We ran r2SCAN on the point defect Sn$_\text{In}$ (site 1 of 3) in trigonal AuInBi (space group P3m1, #156) (1 in 12) and found that its energy of substitution is 0.34 eV.
When a (010) slab of monoclinic Cs$_2$TlAs (space group P2$_1$/m, #11) (5.0 Å film) is calculated with HSE12s, the valence band maximum below the vacuum level is 1.71 eV.
We ran r2SCAN on a (100) slab of orthorhombic La$_2$Cu$_2$O$_5$ (space group Pbam, #55) (8.1 Å film) and found that its density of states N(E) averaged over approximately E$_F$ ± 0.2 eV is 0.405 states/eV per atom.
When a (11$\bar{2}$0) slab of trigonal Ru$_2$NiCu$_5$ (space group P3m1, #156) (5.1 Å film) is calculated with r2SCAN, the density of states N(E) averaged over approximately E$_F$ ± 0.2 eV is 0.893 states/eV per atom.
When the point defect V$_\text{Ga}^{0}$ (next to 1 In and 3 Te) in a sheet of In$_3$Ga$_3$STe$_5$ (60-atom cell) is calculated with sX-LDA (remark: doubtful), the conduction band minimum below the vacuum level is 5.23 eV.
We ran r2SCAN on the point defect Rh$_\text{Ir}$ in tetragonal MgIrZn$_2$ (space group I4/mmm, #139) (1 in 9) and found that its energy of substitution is -0.27 eV.
When tetragonal HfTa$_4$Sb$_4$ (space group I4/m, #87) is calculated with r2SCAN, the volumetric mass density is 11.91 g cm⁻³, the mean nearest-neighbour distance is 2.816 Å, the cell parameter a is 10.42 Å, the cell length c is 3.564 Å, the mean interatomic distance between hafnium and its 12 nearest neighbouring atoms is 3.052 Å and the mean interatomic distance between tantalum and its 12 nearest neighbouring atoms is 3.094 Å.
We ran r2SCAN on the point defect V$_\text{C}^{0}$ (site 2 of 2) in trigonal Zr$_8$Ge$_2$C$_3$N$_3$ (space group P$\bar{3}$m1, #164) (48-atom cell) and found that its density of states N(E) averaged over approximately E$_F$ ± 0.4 eV is 0.339 states/eV per atom.